DFT results

- β-Ga2O3 film (C2/m phase, (100) orientation, free-standing, 6 cation layers), bare (2×1) cell, 1 In_Ga per 35 Å², dopants in the outermost cation layer, indexed on a 12.2 × 3.0 × 5.8 Å cell: r²SCAN+rVV10 (remark: not checked against measurements) solution energy (taking up bixbyite In2O3 and giving off β-Ga2O3) -0.053 eV per In, vacuum-level step change ΔΔE_vac (doped minus undoped, dopant side minus opposite side) -0.27 eV
- unsupported w-GaN(0001) film (P6_3mc, 7 cation layers), 2×2 cell, 3 OH⁻ on the positive face and 3 H⁺ on the negative face, 1 In substituting Ga per 35 Å² cell, dopants in the middle layers: r²SCAN+rVV10 (remark: not checked against measurements) solution energy (taking up wurtzite InN and giving off wurtzite GaN) 0.507 eV per In
- unsupported 6-cation-layer Hf0.5Zr0.5O2 (001) slab cleaved from the monoclinic P21/c phase, Hf and Zr planes in alternation, 2×1 cell, bare slab, 2 In substituted for Hf and 1 O vacancy per 53 Å² cell, dopants in the surface cation layer of the pre-doping lower-vacuum-level face: PBEsol on r²SCAN+rVV10 geometries (remark: not checked against measurements) ΔE_sol per In, C-type In2O3 → m-HfO2 -0.025 eV per In, vacuum-level step of the doped film minus that of the undoped film (each as the originally higher-level face minus the other) 0.05 eV